PBEsol gives B at the Σ13 (431)[-111] symmetric tilt grain boundary in bcc W (one solute atom per 1.02 nm²) (remark: the same calculation in r2SCAN missed its lab check) an E_seg at the most stable segregation site, relative to an interstitial site in bulk W (negative if bound) of -3.23 eV.